monoclinic WCrMg₂O₆ (No. 14) was studied in r²SCAN+U, where its size of the Cr NMR quadrupolar coupling C_Q equals 9.58 MHz, its highest NQR transition frequency for Cr equals 5.10 MHz, its electric field gradient (EFG) V_zz at tungsten nuclei equals 18.8 ×10²¹ V/m² and its tungsten electric field gradient (EFG) asymmetry parameter equals 0.51.
Within r²SCAN+U+rVV10, tetragonal WFeO₄Cl (No. 129) is found to have a size of the O NMR quadrupolar coupling C_Q of 2.61 MHz, a highest NQR transition frequency for O of 0.773 MHz, an electric field gradient (EFG) V_zz at chlorine nuclei of 13.2 ×10²¹ V/m², a chlorine electric field gradient (EFG) asymmetry parameter of 0.00, a size of the Cl NMR quadrupolar coupling C_Q of 26.1 MHz and a highest NQR transition frequency for Cl of 13.1 MHz.
Ca2BiO4 (Fd-3m) was studied in r2SCAN, where its size of the O NMR quadrupolar coupling C_Q equals 6.47 MHz and its highest NQR transition frequency for O equals 1.94 MHz.
trigonal IrCrCaO₆ (No. 163) was studied in r2SCAN, where its size of the Cr NMR quadrupolar coupling C_Q equals 2.59 MHz, its highest NQR transition frequency for Cr equals 1.37 MHz, its electric field gradient (EFG) V_zz at oxygen nuclei equals 5.72 ×10²¹ V/m², its oxygen electric field gradient (EFG) asymmetry parameter equals 0.33, its size of the O NMR quadrupolar coupling C_Q equals 3.54 MHz and its highest NQR transition frequency for O equals 1.04 MHz.
Within r2SCAN, rhombohedral Pt₆Sc₂B (No. 166) is found to have a size of the B NMR quadrupolar coupling C_Q of 0.263 MHz and a highest NQR transition frequency for B of 0.132 MHz.
Within r2SCAN, tetragonal TiGeAs (No. 129) is found to have a size of the Ge NMR quadrupolar coupling C_Q of 54.3 MHz, a highest NQR transition frequency for Ge of 9.05 MHz, an electric field gradient (EFG) V_zz at arsenic nuclei of 3.87 ×10²¹ V/m², an arsenic electric field gradient (EFG) asymmetry parameter of 0.00, a size of the As NMR quadrupolar coupling C_Q of 29.1 MHz and a highest NQR transition frequency for As of 14.5 MHz.
NbVB3 (Cmcm) was studied in r2SCAN, where its size of the V NMR quadrupolar coupling C_Q equals 3.40 MHz and its highest NQR transition frequency for V equals 0.725 MHz.
orthorhombic Ca₅As₂OS (No. 36) was studied in r2SCAN, where its size of the S NMR quadrupolar coupling C_Q equals 2.10 MHz and its highest NQR transition frequency for S equals 1.19 MHz.
Within r2SCAN, orthorhombic PtCuBiS₃ (No. 19) is found to have a size of the Cu NMR quadrupolar coupling C_Q of 10.3 MHz and a highest NQR transition frequency for Cu of 5.15 MHz.
Within r2SCAN, Ti2TaV2B6 (Cmmm) is found to have a size of the Ta NMR quadrupolar coupling C_Q of 781 MHz, a highest NQR transition frequency for Ta of 167 MHz, an electric field gradient (EFG) V_zz at vanadium nuclei of 2.22 ×10²¹ V/m², a vanadium electric field gradient (EFG) asymmetry parameter of 0.47, a size of the V NMR quadrupolar coupling C_Q of 2.79 MHz and a highest NQR transition frequency for V of 0.585 MHz.
orthorhombic ZnSc₂As (No. 38) was studied in r2SCAN, where its size of the As NMR quadrupolar coupling C_Q equals 39.4 MHz and its highest NQR transition frequency for As equals 21.5 MHz.
Within r2SCAN, tetragonal CoZrGe₂ (No. 129) is found to have a size of the Co NMR quadrupolar coupling C_Q of 7.16 MHz and a highest NQR transition frequency for Co of 1.53 MHz.
Within r2SCAN, tetragonal Mn₂Ta₃Ti (No. 123) is found to have a size of the Mn NMR quadrupolar coupling C_Q of 6.82 MHz and a highest NQR transition frequency for Mn of 2.05 MHz.
Within r2SCAN, tetragonal AgMgBaAs₂ (No. 119) is found to have a size of the Mg NMR quadrupolar coupling C_Q of 1.45 MHz, a highest NQR transition frequency for Mg of 0.434 MHz, an electric field gradient (EFG) V_zz at silver nuclei of -0.07 ×10²¹ V/m², a silver electric field gradient (EFG) asymmetry parameter of 0.00, an electric field gradient (EFG) V_zz at arsenic nuclei of 12.3 ×10²¹ V/m² and an arsenic electric field gradient (EFG) asymmetry parameter of 0.85.
orthorhombic Pt₁₀LaBa (No. 47) was studied in r2SCAN, where its size of the La NMR quadrupolar coupling C_Q equals 68.7 MHz and its highest NQR transition frequency for La equals 14.7 MHz.
Within r²SCAN+rVV10, monoclinic CaAsI (No. 11) is found to have a size of the As NMR quadrupolar coupling C_Q of 269 MHz, a highest NQR transition frequency for As of 136 MHz, an electric field gradient (EFG) V_zz at iodine nuclei of 5.65 ×10²¹ V/m², an iodine electric field gradient (EFG) asymmetry parameter of 0.96, a size of the I NMR quadrupolar coupling C_Q of 94.0 MHz and a highest NQR transition frequency for I of 25.0 MHz.
Within r2SCAN, FeAgZn2 (P4/mmm) is found to have a size of the Zn NMR quadrupolar coupling C_Q of 3.42 MHz and a highest NQR transition frequency for Zn of 1.03 MHz.
Within r2SCAN, tetragonal Al₂AuNiLa (No. 129) is found to have a size of the Ni NMR quadrupolar coupling C_Q of 7.24 MHz and a highest NQR transition frequency for Ni of 3.62 MHz.
tetragonal Ni₄MgB₄ (No. 86) was studied in r2SCAN, where its size of the Ni NMR quadrupolar coupling C_Q equals 6.13 MHz, its highest NQR transition frequency for Ni equals 3.08 MHz, its electric field gradient (EFG) V_zz at boron nuclei equals 1.51 ×10²¹ V/m², its boron electric field gradient (EFG) asymmetry parameter equals 0.26, its size of the B NMR quadrupolar coupling C_Q equals 1.48 MHz and its highest NQR transition frequency for B equals 0.748 MHz.
monoclinic Pt₂PdCoLa₈ (No. 10) was studied in r2SCAN, where its size of the Pd NMR quadrupolar coupling C_Q equals 175 MHz and its highest NQR transition frequency for Pd equals 47.5 MHz.
Within r²SCAN+U, CuV2(P2O7)2 (P21/c) is found to have a size of the V NMR quadrupolar coupling C_Q of 10.0 MHz and a highest NQR transition frequency for V of 2.13 MHz.
trigonal Ga₂MgBr₂Cl₆ (No. 147) was studied in r²SCAN+rVV10, where its size of the Ga NMR quadrupolar coupling C_Q equals 23.9 MHz, its highest NQR transition frequency for Ga equals 11.9 MHz, its electric field gradient (EFG) V_zz at bromine nuclei equals 49.0 ×10²¹ V/m², its bromine electric field gradient (EFG) asymmetry parameter equals 0.00, its size of the Br NMR quadrupolar coupling C_Q equals 366 MHz and its highest NQR transition frequency for Br equals 183 MHz.
orthorhombic Ni₂CaO₄ (No. 63) was studied in r²SCAN+U, where its size of the Ni NMR quadrupolar coupling C_Q equals 8.25 MHz and its highest NQR transition frequency for Ni equals 4.19 MHz.
triclinic C₈H₁₂NNaO₁₀ (No. 2) was studied in r²SCAN+rVV10, where its size of the N NMR quadrupolar coupling C_Q equals 1.22 MHz and its highest NQR transition frequency for N equals 0.996 MHz.